## baddeleyite (ZrO₂), Ge–Y complex (GeZr–YZr), charge 0, spin 1/2, about C1 symmetry, nucleus: O with 3 Zr at 2.12 to 2.18 Å and 1 O at 2.20 Å, with the most spin
HSE06 results
remark: a lower, rearranged state exists
smallest-magnitude principal value of the ¹⁷O hyperfine tensor: 20.8 MHz
oxygen-17 hyperfine interaction tensor eigenvalue with the middle absolute value: 21.0 MHz
oxygen-17 hyperfine interaction tensor eigenvalue farthest from zero: -235 MHz
core contribution to the ¹⁷O Fermi contact term: 73.3 MHz

## α-Al₂O₃ in No. 167, La–vacancy complex (LaAl–VO), charge +1, spin 1/2, about C1 symmetry, nucleus: O with 4 Al at 1.87 to 1.98 Å, 3.3 Å from the atom with the most spin
HSE06 results
smallest-magnitude principal value of the ¹⁷O hyperfine tensor: -32.7 MHz
oxygen-17 hyperfine interaction tensor eigenvalue with the middle absolute value: -32.9 MHz
oxygen-17 hyperfine interaction tensor eigenvalue farthest from zero: -51.8 MHz
core contribution to the ¹⁷O Fermi contact term: 4.40 MHz

## low quartz (SiO₂), P–S complex (PSi–SO), charge 0, spin 1/2, about C1 symmetry, nucleus: O with 2 Si at 1.61 Å, 4.81 Å from the atom with the most spin
HSE06 results
remark: this charge is never the stable one
smallest-magnitude principal value of the ¹⁷O hyperfine tensor: -7.17 MHz
oxygen-17 hyperfine interaction tensor eigenvalue with the middle absolute value: -7.19 MHz
oxygen-17 hyperfine interaction tensor eigenvalue farthest from zero: -12.1 MHz
core contribution to the ¹⁷O Fermi contact term: 1.05 MHz

## HfO2 in Pca21, Si on Hf's site next to a vacancy of O, charge -1, spin 1/2, on the O site with 3 Hf at a mean 2.10 Å, about C1 symmetry, nucleus: O with 3 Hf at 2.02 to 2.09 Å, 3.05 Å from the atom with the most spin
HSE06 results
remark: the electron may be partly the host's own
smallest-magnitude principal value of the ¹⁷O hyperfine tensor: -11.7 MHz
oxygen-17 hyperfine interaction tensor eigenvalue with the middle absolute value: -11.7 MHz
oxygen-17 hyperfine interaction tensor eigenvalue farthest from zero: -16.1 MHz
core contribution to the ¹⁷O Fermi contact term: 0.77 MHz

## HfZrO4 in Pc, F on O's site next to Sc on Hf's site, polar orthorhombic phase, Hf and Zr in alternate (001) planes, charge +1, spin 1/2, on the O site with 2 Hf and 1 Zr at a mean 2.11 Å, about C1 symmetry, nucleus: O with 1 Hf at 2.02 Å, 1 Zr at 2.13 Å and 1 Sc at 2.14 Å, 2.78 Å from the atom with the most spin
HSE06 results
remark: a lower, rearranged state exists
smallest-magnitude principal value of the ¹⁷O hyperfine tensor: -0.24 MHz
oxygen-17 hyperfine interaction tensor eigenvalue with the middle absolute value: -0.32 MHz
oxygen-17 hyperfine interaction tensor eigenvalue farthest from zero: -12.4 MHz
core contribution to the ¹⁷O Fermi contact term: 3.17 MHz

## hexagonal GeO₂, Al–vacancy complex (AlGe–VO), charge 0, spin 1/2, about C1 symmetry, nucleus: O with 2 Ge at 1.74 to 1.75 Å, 3.32 Å from the atom with the most spin
HSE06 results
smallest-magnitude principal value of the ¹⁷O hyperfine tensor: -6.43 MHz
oxygen-17 hyperfine interaction tensor eigenvalue with the middle absolute value: -6.45 MHz
oxygen-17 hyperfine interaction tensor eigenvalue farthest from zero: -9.23 MHz
core contribution to the ¹⁷O Fermi contact term: 0.45 MHz

## MgO in Fm-3m, Na on Mg's site next to a vacancy of O, charge 0, spin 1/2, about C4v symmetry, nucleus: O with 5 Mg at 2.02 to 2.11 Å and 1 Na at 2.21 Å, 4.8 Å from the atom with the most spin, mean of 4 alike
HSE06 results
smallest-magnitude principal value of the ¹⁷O hyperfine tensor: -6.89 MHz
oxygen-17 hyperfine interaction tensor eigenvalue with the middle absolute value: -6.90 MHz
oxygen-17 hyperfine interaction tensor eigenvalue farthest from zero: -12.5 MHz
core contribution to the ¹⁷O Fermi contact term: 1.27 MHz

## tetragonal SrTiO₃, vanadium on the Ti site, charge 0, spin 1/2, about C1 symmetry, nucleus: O with 1 V at 1.94 Å, 1 Ti at 1.95 Å and 2 Sr at 2.64 to 2.67 Å, 1.94 Å from the atom with the most spin
HSE06 results
remark: some of the distortion may be the host's own
smallest-magnitude principal value of the ¹⁷O hyperfine tensor: 6.18 MHz
oxygen-17 hyperfine interaction tensor eigenvalue with the middle absolute value: -6.85 MHz
oxygen-17 hyperfine interaction tensor eigenvalue farthest from zero: 8.07 MHz
core contribution to the ¹⁷O Fermi contact term: 1.66 MHz